DFT results

Calculations on a free pair of neutral sodium and arsenic atoms (lowest electronic state found, relative to the separate atoms) with scalar-relativistic r2SCAN (remark: not checked against measurements) yield a pair interaction energy at an interatomic distance of 0.2 Å of 6958.7 eV, a pair interaction energy at an interatomic distance of 0.25 Å of 4419.9 eV, a pair interaction energy at an interatomic distance of 0.3 Å of 2897.2 eV, a pair interaction energy at an interatomic distance of 0.35 Å of 1965.2 eV, a pair interaction energy at an interatomic distance of 0.4 Å of 1374.6 eV and a pair interaction energy at an interatomic distance of 0.45 Å of 990.1 eV.

With scalar-relativistic MP2, we obtain for a free pair of neutral magnesium and lanthanum atoms (lowest electronic state found, relative to the separate atoms) (remark: not checked against measurements) a pair interaction energy at an interatomic distance of 2 Å of 4.963 eV, a pair interaction energy at an interatomic distance of 2.2 Å of 2.774 eV, a pair interaction energy at an interatomic distance of 2.6 Å of 0.695 eV and a pair interaction energy at an interatomic distance of 2.8 Å of 0.336 eV.

Calculations on a free pair of neutral scandium and cobalt atoms (lowest electronic state found, relative to the separate atoms) with scalar-relativistic PBE0 (remark: not checked against measurements) yield a pair interaction energy at an interatomic distance of 1.1 Å of 29.94 eV, a pair interaction energy at an interatomic distance of 1.2 Å of 15.74 eV, a pair interaction energy at an interatomic distance of 1.3 Å of 7.391 eV, a pair interaction energy at an interatomic distance of 1.4 Å of 2.726 eV, a pair interaction energy at an interatomic distance of 1.5 Å of 0.296 eV and a pair interaction energy at an interatomic distance of 1.6 Å of -0.834 eV.

With scalar-relativistic LDA, we obtain for an isolated pair of neutral Br and Kr atoms (lowest electronic state found, relative to the separate atoms) (remark: not checked against measurements) a pair interaction energy at an interatomic distance of 0.3 Å of 8077.2 eV, a pair interaction energy at an interatomic distance of 0.35 Å of 5455.3 eV, a pair interaction energy at an interatomic distance of 0.4 Å of 3792.6 eV, a pair interaction energy at an interatomic distance of 0.45 Å of 2707.7 eV, a pair interaction energy at an interatomic distance of 0.5 Å of 2003.7 eV and a pair interaction energy at an interatomic distance of 0.6 Å of 1115.5 eV.